DFT results

crystal	space group	case	theory	result
BiIn3O6	R3	neutral In vacancy (site 1 of 3), 30-atom cell, from the pure elements	PET-OMat-S (machine-learned potential)	energy of formation 5.39 eV
zinc chromite	I4_1/amd	-	DFT-PBEsol	computed width of the largest electronic gap close to EF 1.223 eV; computed occupied-unoccupied gap 1.223 eV